SiC:H glass (5 at.% Si, 84 at.% C and 11 at.% H, density 2.723 g/cm³) by r2SCAN+rVV10 (remark: a learned potential made the glass) => Young modulus 407 GPa, CN_avg 3.52, mean nearest-neighbour bond distance 1.551 Å, E_form 0.522 eV atom⁻¹, P 7.2 GPa
amorphous Fe80B15Zr5 by r²SCAN (remark: a learned potential made the glass) => ρ 7.368 g/cm3, CN_avg 12.2, mean nearest-neighbour bond distance 2.529 Å, E_form 0.0346 eV atom⁻¹
GaAgSiS glass (atomic ratio Ga:Ag:Si:S = 15:10:25:50) by r²SCAN (remark: a learned potential made the glass) => low-frequency dielectric constant 10.7
Hf–Al–O–N glass (35.5 at.% Hf, 3.5 at.% Al, 30.5 at.% O and 30.5 at.% N) by r²SCAN (remark: a learned potential made the glass) => low-frequency dielectric constant 24.0
GeSiTeS glass (atomic ratio Ge:Si:Te:S = 31:19:19:31) by r²SCAN (remark: a learned potential made the glass) => low-frequency dielectric constant 12.5
La–Zr–O–N glass (29.3 at.% La, 9.8 at.% Zr, 56.1 at.% O and 4.9 at.% N) by r2SCAN+rVV10 (remark: a learned potential made the glass) => ρ 5.996 g/cm3, Young modulus 89.7 GPa, average cation coordination 6.27, mean nearest-neighbour bond distance 2.386 Å, E_form -3.49 eV atom⁻¹
amorphous Si25Ag18S57 by r²SCAN (remark: a learned potential made the glass) => low-frequency dielectric constant 9.13
glassy CoB (atomic ratio Co:B = 87:13) by r²SCAN (remark: a learned potential made the glass) => ρ 8.586 g/cm3, CN_avg 12.4, mean nearest-neighbour bond distance 2.438 Å, E_form 0.0663 eV atom⁻¹
Ta–La–Nb–O glass (16 at.% Ta, 7.7 at.% La, 7.1 at.% Nb and 69.2 at.% O) by r²SCAN (remark: a learned potential made the glass) => low-frequency dielectric constant 20.6
amorphous Sb33Ge7S50Se10 by r²SCAN (remark: a learned potential made the glass) => low-frequency dielectric constant 18.1
amorphous As20Ag18Se62 by r2SCAN+rVV10 (remark: a learned potential made the glass) => ρ 5.422 g/cm3, Young modulus 24.9 GPa, CN_avg 3.15, mean nearest-neighbour bond distance 2.563 Å, E_form -0.00623 eV atom⁻¹
AsSbSeS glass (atomic ratio As:Sb:Se:S = 12:50:16:22) by r2SCAN with HSE06's shift (remark: a learned potential made the glass; this method failed a lab check: Tauc gap, between like materials) => computed optical band gap (Tauc) 0.635 eV